DFT results

At the PBEsol level, a (110) film of MgAuSb (about 11 Å thick (on the ordered crystal's own axes)) shows a workfunction of 4.23 eV.
According to HSE06, a (10-10)-oriented surface of AlGeO<sub>3</sub> [P-31m] (t<sub>film</sub> = 12.6 Å) has a calculated lowest direct bandgap of 4.658 eV.
At the HSE06 level, a (11-20) film of In4P3Sb (about 11 Å thick ({110} on the underlying cubic axes), with Bi for the outermost Sb) shows an ionization energy of 5.06 eV.
At the BLYP level, a Zr atom occupying a Nb lattice site in V<sub>4</sub>NbTi [F-43m] (substitution level 1/4) shows a DOS near E<sub>F</sub> (about ±0.4 eV) of 1.643 states/eV per atom.
At the PBEsol level, HfZnN<sub>2</sub> [R-3m] shows an E<sub>f</sub> of -1.02 eV per atom.
According to r2SCAN, a (10-10)-oriented surface of RhAgRb<sub>2</sub>Cl<sub>6</sub> [P-3m1] (t<sub>film</sub> = 12.0 Å) has an average nearest-neighbor distance of 2.592 Å, a slab thickness d between the centres of the outermost atoms of 9.945 Å and a shortest interatomic contact of 2.368 Å.
According to WC, a (010) film of IrCo (about 8 Å thick ({0001} on the underlying hexagonal axes), with Pt for the outermost Co) has a magnetic moment per atom of 0.37 μB per atom.
According to HSE12s, the (100) surface of alpha-VIr [Cmmm] (11.5 Å film) has a DOS near E<sub>F</sub> (about ±0.2 eV) of 0.609 states/eV per atom.
At the r2SCAN+D3(BJ) level, a Ge atom occupying a vanadium lattice site in Mg<sub>3</sub>V<sub>2</sub>O<sub>8</sub> (magnesium orthovanadate) [Cmce] (substitution level 1/4) shows a ΔE<sub>sub</sub> of 4.98 eV.
At the r2SCAN+D3(BJ) level, an Al atom occupying a Ga lattice site in GaZn<sub>3</sub>Pt<sub>4</sub> [C2/m] (substitution level 1/4) shows a ΔE<sub>sub</sub> of -0.94 eV.
At the r2SCAN level, a neutral vacant Co site (8-fold site) in Ga<sub>3</sub>Co<sub>2</sub>Fe<sub>3</sub> [R3m] (simulation box of 48 atoms) (remark: doubtful) shows a DOS near E<sub>F</sub> (about ±0.4 eV) of 0.690 states/eV per atom, a spin polarization near the Fermi level of -1.84 %, a cell spin magnetic moment of 1.141 μB and a maximum spin magnetic moment on a single atom of 2.939 μB.
According to r2SCAN, a (110)-oriented surface of Pd<sub>2</sub>TiSc [P4/mmm] (t<sub>film</sub> = 6.7 Å) has an E<sub>surf</sub> of 1.34 J m⁻².
At the optPBE-vdW level, CrMoNb<sub>6</sub> [I4/mmm] shows a DOS near E<sub>F</sub> (about ±0.2 eV) of 1.046 states/eV per atom.
According to HSE06, a (100)-oriented surface of CdPb<sub>3</sub>S<sub>4</sub> [Imm2] (t<sub>film</sub> = 10.1 Å) has an electron affinity of 3.92 eV.
According to HISS, a sheet of ScI3 [R-3] (1 layer) has an electron affinity of 3.53 eV.
At the MACE-MPA-0 (machine-learned potential) level, a neutral vacant Ga site (site 4 of 4) in Al<sub>3</sub>Ga<sub>4</sub>InN<sub>8</sub> [Pm] (vs. pure elements, 64 atoms/cell) shows a defect formation enthalpy ΔH<sub>f</sub> of 5.91 eV.
At the r2SCAN level, Ru<sub>2</sub>Nb<sub>2</sub>CN [Imma] shows a bulk modulus B<sub>0</sub> of 296 GPa.
According to r2SCAN, Pd<sub>5</sub>Pt<sub>5</sub>Fe<sub>2</sub> [C2/m] has a DOS near E<sub>F</sub> (about ±0.4 eV) of 0.784 states/eV per atom, a spin polarization near the Fermi level of -17.64 % and a maximum spin magnetic moment on a single atom of 3.556 μB.
At the r2SCAN+D3(BJ) level, a (110)-oriented surface of YLa<sub>2</sub>Mg [P4mm] (t<sub>film</sub> = 7.8 Å) shows an E<sub>surf</sub> of 0.97 J m⁻².
At the HSE06 level, the neutral In self-interstitial in InLa<sub>5</sub>Te<sub>4</sub> [I4/m] (vs. pure elements, 30 atoms/cell) (remark: doubtful: it includes the strain energy of another functional's geometry) shows a defect formation enthalpy ΔH<sub>f</sub> of 2.72 eV.
At the HSE06 level, a (100)-oriented surface of AgLa<sub>6</sub>Mg<sub>5</sub> [Cmmm] (t<sub>film</sub> = 8.2 Å) shows a workfunction of 3.16 eV.
According to r2SCAN, HfScAs [Pmm2] has a volume per atom of 19.3 Å³/atom.
According to PBEsol, Au2Ga2Sb [P63/mmc] has a DOS near E<sub>F</sub> (about ±0.2 eV) of 0.323 states/eV per atom.
At the HSE12s level, a Cd atom occupying a Ga lattice site (site 4 of 6) in a sheet of Ga<sub>3</sub>SeS<sub>2</sub> (substitution level 1/18) (remark: doubtful) shows an ionization energy of 6.40 eV.